[r2SCAN+U+rVV10] NbCrI6 (space group Cm): distance to the convex hull = 58 meV atom⁻¹, mass density = 5.17 g/cm³, ΔE_f with SOC = -0.527 eV atom⁻¹
[r2SCAN+rVV10] TlK4Br5 (space group I4/m): distance to the convex hull = 6 meV atom⁻¹, atomisation energy per atom = 3.11 eV atom⁻¹, mass density = 3.59 g/cm³, ΔE_f with SOC = -1.749 eV atom⁻¹